PBEsol at r2SCAN's lattice predicts that C on O's site next to interstitial H in HfZrO4 (Pc) (polar orthorhombic phase, Hf and Zr in alternate (001) planes, charge +1, at a 3-fold site of O, C1 symmetry, local vibrational mode: the highest of 4, mainly a stretch of C-H) (remark: the structure may be metastable in r2SCAN) has a harm. freq. of 2922 cm⁻¹.

PBE0-D3(BJ)/SMD//B3LYP-D4 gives the aqueous cleavage of the Si-N bond of Si(OH)3-NHSiH3 (a cluster model of silicon nitride) by water (helped by H2SO4) (3 further explicit waters, etchant at 1 mol/L, its parts already together, associative path) (remark: this method missed its lab check; ωB97M-V's Si-N barriers are far below those from measured etch rates) a ΔG‡(25 °C, largest rise from reactants or any earlier minimum) of 27.2 kJ mol⁻¹ and a decadic logarithm of the Eyring–Polanyi rate per bond in s⁻¹ at 25 °C with the pre-formed etchant complex at 1 mol dm⁻³ of 8.0.

hybrid DFT (HSE06) gives an O vacancy near the interface of amorphous SiO2 on amorphous InGaZnO4 (model 2) (5.7 Å into the amorphous SiO2 from interface 2, at a site bonded to 2 Si) (remark: one site in one model) a net spin polarization N↑ − N↓ in charge state +2 of 0.00 Bohr magnetons and a shortest Si-Si distance across the vacancy in charge state +2 of 4.28 Å.

PBEsol + a wind-force scattering model predicts that a single Si self-diffusion hop by the vacancy mechanism in moly disilicide (I4/mmm, tetragonal) (migration path of 2.58 Å, initial-to-final site vector (0, 0, 0.33) in crystal coordinates) (remark: the same calculation in r2SCAN missed its lab check; the scattering model may not suit this case; may be far off, as the crystal has few carriers; its sign is often wrong in transition metals) has an electromigration wind-force coefficient K, Z*_wind × ρ, with j parallel to the jump vector (negative = force in the direction of electron flow) of 28 μΩ cm.